Sc2In3GaN6 in C2/m, monoclinic, V_N^{0} defect (next to 1 Ga, 4 In and 1 Sc), 36-atom supercell, referenced to the pure elements; HSE06 hybrid DFT (remark: doubtful: it includes the strain energy of another functional's geometry); formation energy E_f 2.06 eV
scandium monotelluride (ScTe) in P6_3/mmc, hexagonal, (11-20) slab, slab thickness = 4.1 Å; HSE06 hybrid DFT; calculated bandgap energy 0.00 eV
YFe2O4 in C2/m, monoclinic, V_Y^{0} defect, 28 atoms per supercell; HSE06 hybrid DFT; calculated largest gap near EF 1.786 eV; calculated energy of the lowest unoccupied state relative to the highest occupied state 0.000 eV; total magnetization of the cell 1 μB; maximum site-projected spin moment 3.910 μB
Ru2AgCu3 in Amm2, (110) surface, 4.4 Å film; HSE06 hybrid DFT; electronic density of states near the Fermi level (within about 0.2 eV) 0.475 states/eV per atom
RuAl2 in I4/mmm, tetragonal, Hg_Al defect, 1 in every 18 substituted; DFT-LDA; calculated energy of the lowest unoccupied state relative to the highest occupied state 0.000 eV
Ru7Co in P-6m2, hexagonal, Fe_Ru defect (site 4 of 4), with 3.57% iron; r2SCAN meta-GGA; electronic density of states near the Fermi level (within about 0.4 eV) 0.875 states/eV per atom; degree of spin polarisation around EF -5.20 %; total magnetization of the cell 8.7 μB; maximum site-projected spin moment 2.892 μB
Ni8P in I4/mmm, tetragonal, Co_Ni defect (next to 11 Ni and 1 P), 1 in every 24 substituted; DFT (PBEsol); substitutional energy 0.15 eV
(001)-oriented thenardite-type cadmium orthosilicate surface, slab thickness = 11.8 Å; HSE06 hybrid DFT; calculated minimum direct energy gap 2.895 eV
ordered Sc0.25In0.25Al0.5N in Pmm2, orthorhombic, Cd_Al defect (site 1 of 2), 1 in every 8 substituted; HSE06 hybrid DFT; substitutional energy 5.83 eV
(110)-oriented IrRhZnSi surface in F-43m, cubic, slab thickness = 4.2 Å; DFT-LDA (remark: doubtful); electronic density of states near the Fermi level (within about 0.2 eV) 0.585 states/eV per atom
Cu3Sn in P6_3/mmc, hexagonal, Re_Cu defect, 1 in every 18 substituted; DFT (PBEsol); electronic density of states near the Fermi level (within about 0.4 eV) 0.357 states/eV per atom
V2CS in R-3m, rhombohedral, I_S defect, 1 in every 7 substituted; r²SCAN+SOC; electronic density of states near the Fermi level (within about 0.4 eV) 0.640 states/eV per atom
(100)-oriented Nb3AsP2 surface in Fdd2, orthorhombic, slab thickness = 4.8 Å; DFT (PBEsol); surface energy per unit area 2.10 J/m^2
(10-10)-oriented ZrRhAs surface in P-62m, hexagonal, slab thickness = 17.2 Å; DFT (PBEsol) (remark: doubtful: the cell's symmetry or starting geometry may have kept it from a lower structure); electronic density of states near the Fermi level (within about 0.2 eV) 0.575 states/eV per atom
LaSnSbO6 in P312, (11-20) surface, 10.7 Å film; HSE06 hybrid DFT; conduction band minimum below the vacuum level 3.90 eV
(0001)-oriented Sc4Co2Au surface in R-3m, rhombohedral, slab thickness = 14.2 Å; DFT-LDA; electronic density of states near the Fermi level (within about 0.2 eV) 0.694 states/eV per atom
moncheite (platinum ditelluride); DFT (PBEsol); a-axis length 4.045 Å; c-axis length 5.150 Å; vs expt.: a = 4.01, c = 5.201 Å (CdI2 type)
PdSbF6 in Fm-3m; PBEsol+DMFT; largest long-lived d-shell local moment in the paramagnetic state 1.696 μB; largest equal-time local magnetic moment of any d shell 1.829 μB
ordered K0.5Rb0.5UO3 in Fm-3m, cubic; r2SCAN meta-GGA; heat of formation -3.27 eV/atom
AuCu3 in P63/mmc, Mn substituting for Cu, 1 in 18; DFT (PBEsol); degree of spin polarisation around EF -8.00 %; total magnetization of the cell 3.835 μB; maximum site-projected spin moment 3.700 μB
AuAlS2 in C2/m; MACE-MPA-0 (machine-learned potential); cell volume per atom 19.9 Å^3/atom
(001)-oriented VNi3 surface in Pmmn, orthorhombic, slab thickness = 8.7 Å; DFT (PBEsol); workfunction 5.03 eV
Ba3Zr2O6 in I4/mmm, neutral O interstitial, 33-atom cell, from the pure elements; MACE-MPA-0 (machine-learned potential); formation energy E_f -4.08 eV
CaY2Au2ZnIn3 in Imm2; r2SCAN meta-GGA; mass density 8.285 g/cm³; average nearest-neighbor distance 2.908 Å; a-axis length 7.958 Å; lattice parameter b 13.36 Å; c-axis length 7.702 Å; average distance from Zn to its 9 nearest neighbors 2.903 Å